The (001) surface of B20 CoSi (P213) (6.7 Å film) was studied in RPBE (remark: doubtful: it includes the strain energy of another functional's geometry), where its surface energy equals 1.71 J/m2.
Measurements on MgO (Fm-3m) find a surface energy of 1.2 J/m² (experimental). Within PBEsol+D3(BJ), the (110) facet of magnesia (MgO) (Fm-3m) (4.5 Å slab) (remark: doubtful: it includes the strain energy of another functional's geometry) is found to have a surface energy of 2.92 J/m2.
Within PBE, the (100) facet of niobium titanium oxide (NbTiO4) (I-4m2) (3.9 Å slab) is found to have a surface energy of 0.48 J/m2.
The (010) facet of Nb-Sn compound NbSn2 (Fddd) (7.4 Å slab) was studied in PBE (remark: doubtful: it includes the strain energy of another functional's geometry), where its surface energy equals 1.12 J/m2.
The (110) facet of Y-Cu compound YCu (Pm-3m) (4.8 Å slab) was studied in PBE (remark: doubtful: it includes the strain energy of another functional's geometry), where its surface energy equals 1.06 J/m2.
the (11-20) SnGeSeTe surface (R3m) (6.3 Å slab) was studied in MS2 (remark: doubtful: it includes the strain energy of another functional's geometry), where its surface energy equals 0.40 J/m2.
Within MACE-MPA-0 (machine-learned potential), the (010) facet of palladium nickel germanide (PdNiGe2) (Pmc21) (6.0 Å slab) is found to have a surface energy of 1.34 J/m2.
The (010) facet of titanium monosilicide (TiSi) (Cmmm) (8.2 Å slab) was studied in r2SCAN, where its surface energy equals 1.20 J/m2.
The (10-11) facet of germanium triphosphide (GeP3) (R-3m) (10.3 Å slab) was studied in PBEsol, where its surface energy equals 0.57 J/m2.
Within SevenNet-l3i5 (machine-learned potential), the (100) facet of Nb-Mo compound NbMo (Cmmm) (6.5 Å slab) is found to have a surface energy of 2.46 J/m2.
The (110) facet of Ir-Co-Ni compound IrCo2Ni (Pmmm) (8.4 Å slab) was studied in revPBE (remark: not the ground state; doubtful: it includes the strain energy of another functional's geometry), where its surface energy equals 1.85 J/m2.
Within PBE, the (11-20) WC-type niobium mononitride surface (7.4 Å slab) is found to have a surface energy of 2.85 J/m2.
Within PBEsol, the (010) facet of titanium palladium silicide (TiPdSi2) (P21/m) (3.5 Å slab) is found to have a surface energy of 1.57 J/m2.
Within r2SCAN, the (10-10) surface of Hf2TiC3 (P-3m1) (11.2 Å film) (remark: doubtful: it includes the strain energy of another functional's geometry) is found to have a surface energy of 4.12 J/m2.
Within PBE, the (11-20) facet of Ru-Ir compound RuIr (P-6m2) (5.4 Å slab) (remark: doubtful: it includes the strain energy of another functional's geometry) is found to have a surface energy of 3.33 J/m2.
Within LDA, the (11-20) surface of CaMn2PAs (P3m1) (7.5 Å film) is found to have a surface energy of 1.43 J/m2.